DFT results

BaCa6 in R-3, #148, (10-10) slab, d_slab = 9.5 Å
functional: DFT-PBEsol
mean distance to the nearest neighbour: 3.685 Å
distance between the film's outermost nuclei: 8.216 Å
shortest distance between two atoms: 3.647 Å

Ta4Ru in I4/m, (100) surface, 10.8 Å film
functional: DFT (r2SCAN)
mean distance to the nearest neighbour: 2.700 Å
distance between the film's outermost nuclei: 9.942 Å
shortest distance between two atoms: 2.638 Å

AgPt2Ru3 in Cm, #8, (010) slab, d_slab = 5.4 Å
functional: DFT (r2SCAN)
mean distance to the nearest neighbour: 2.521 Å
distance between the film's outermost nuclei: 4.477 Å
shortest distance between two atoms: 2.385 Å

Pb4Se3Te in P4/mmm, #123, (110) slab, d_slab = 9.3 Å
functional: hybrid DFT (HSE06)
mean distance to the nearest neighbour: 3.006 Å
distance between the film's outermost nuclei: 6.425 Å
shortest distance between two atoms: 2.932 Å

CdHg2S3 in Cc, #9, (010) slab, d_slab = 18.6 Å
functional: hybrid DFT (HSE06)
mean distance to the nearest neighbour: 2.518 Å
distance between the film's outermost nuclei: 17.04 Å
shortest distance between two atoms: 2.465 Å

Cs2TlVSe4 in I-42m, (001) surface, 11.5 Å film
functional: hybrid DFT (HSE06)
mean distance to the nearest neighbour: 2.656 Å
distance between the film's outermost nuclei: 10.39 Å
shortest distance between two atoms: 2.231 Å

Ba4CaAg in P4/mmm, (110) surface, 11.6 Å film
functional: DFT (r2SCAN)
mean distance to the nearest neighbour: 3.717 Å
distance between the film's outermost nuclei: 9.094 Å
shortest distance between two atoms: 3.334 Å

MnSi2, (001) film, about 15 Å thick, with Au for the outermost Si
functional: DFT-PBEsol
mean distance to the nearest neighbour: 2.445 Å
height between the outermost atoms: 14.18 Å
distance from a replaced site to the nearest atom of the rest of the film: 2.688 Å

AuCu2La, thin (11-20)-oriented layer, film thickness ~9 Å, plane indexed on the ordered lattice, Zn replacing the outermost Au atoms
functional: DFT-PBEsol
mean distance to the nearest neighbour: 2.603 Å
height between the outermost atoms: 6.372 Å
distance from a replaced site to the nearest atom of the rest of the film: 2.556 Å

Cr8Rh in I4/mmm, #139, (101) slab, d_slab = 10.8 Å
functional: DFT (r2SCAN)
mean distance to the nearest neighbour: 2.312 Å
distance between the film's outermost nuclei: 9.556 Å
shortest distance between two atoms: 2.065 Å

GaTi3 in Pm-3m, #221, (111) slab, d_slab = 9.2 Å
functional: DFT (r2SCAN)
mean distance to the nearest neighbour: 2.763 Å
distance between the film's outermost nuclei: 7.014 Å
shortest distance between two atoms: 2.751 Å

AlAsInP in Pmn2_1, #31, (100) slab, d_slab = 10.2 Å
functional: DFT (r2SCAN)
mean distance to the nearest neighbour: 2.414 Å
distance between the film's outermost nuclei: 8.673 Å
shortest distance between two atoms: 2.307 Å

NNp2Sb in R-3m, #166, (11-20) slab, d_slab = 8.3 Å
functional: DFT-PBEsol
mean distance to the nearest neighbour: 2.493 Å
distance between the film's outermost nuclei: 6.573 Å
shortest distance between two atoms: 2.231 Å

BiOS in I4/mmm, #139, (100) slab, d_slab = 5.9 Å
functional: DFT (r2SCAN)
mean distance to the nearest neighbour: 2.165 Å
distance between the film's outermost nuclei: 3.919 Å
shortest distance between two atoms: 2.056 Å

CsPbBiCl6 in P312, (11-20) surface, 7.3 Å film
functional: hybrid DFT (HSE06)
mean distance to the nearest neighbour: 2.719 Å
distance between the film's outermost nuclei: 6.248 Å
shortest distance between two atoms: 2.504 Å

SnZr2 in Pnma, #62, (001) slab, d_slab = 13.7 Å
functional: DFT (r2SCAN)
mean distance to the nearest neighbour: 2.976 Å
distance between the film's outermost nuclei: 12.27 Å
shortest distance between two atoms: 2.895 Å